Zn₂Sn₂P₂BiSb (P1) by B1WC => volume 26.4 Å³ per atom
LaH₂Cl, Vac_Cl⁰ center in a sheet, 72-atom cell by DFT (PBEsol) => net spin moment of the cell 1 μB, largest spin moment on one atom 0.052 μB
Ag₂LiFrS₂ (C2/m) by HSE06 hybrid DFT => density 4.146 g/cm³, mean distance to the nearest neighbour 2.567 Å, lattice constant a 10.04 Å, lattice constant b 6.018 Å, lattice constant c 6.758 Å, β of the conventional cell 90.16 °
Cu₄Pd₅V (P4/mmm) by r2SCAN meta-GGA => net magnetic moment 0.19 μB per atom
tin carbide (SnC) (R-3m) by r2SCAN+rVV10 (remark: doubtful: it includes the strain energy of another functional's geometry) => formation energy 0.76 eV per atom
WV₂TiN₂(100) surface (Imm2), 7.9 Å film by HSE06 hybrid DFT => work function 3.67 eV
Sn₃HfS₄Se₄ (Cm), ultrathin sheet, 1 layer by TM => electron affinity 5.67 eV
ZnCaAsCl (R-3m), ultrathin sheet, 1 layer by HSEsol => computed band gap 1.74 eV
Pt₃Ta₂S₂Se₈ (P-1), Nb_Ta center, 1 in 4 by r2SCAN+rVV10 => density of states within about 0.4 eV of the Fermi level 0.276 states/eV per atom
SnGeSi₅C₃ (Cm) by PET-MAD-S 1.6 (machine-learned potential) => shear modulus (Hill average) 82.62 GPa, Young's modulus (Hill average) 204.1 GPa, highest zone-centre vibration of the computed cell 823.1 cm⁻¹, energy of mixing from SnGeSi8 and SnGeC8 in the Cm structure -142.3 meV/atom, Poisson's ratio (Hill average) 0.235, longitudinal speed of sound in a polycrystal 7.653 km/s
WHfO₅ (Cc), Nb_W center, 1 in 4 by DFT (PBEsol) => substitution energy -0.09 eV
Al₇Rh₂Ru₅ (P2/m), Zn_Al center (site 3 of 4), 1 in 14 by r2SCAN meta-GGA => substitution energy 1.75 eV
VMo (P4/nmm) by HSE06 hybrid DFT => computed band gap 0.00 eV
RuMg₂H₆(111) surface (Fm-3m), 11.4 Å film by TASK => computed band gap 3.95 eV
MnTaGe (P-62m), Nb_Ta center, 1 in 9 by HSE03 => density of states within about 0.4 eV of the Fermi level 0.394 states/eV per atom, spin polarisation near the Fermi level 28.06 %, net spin moment of the cell 28.44 μB, largest spin moment on one atom 3.563 μB
CuPd₂Sc(100) surface (I4/mmm), 4.0 Å film by DFT (PBEsol) => work function 4.05 eV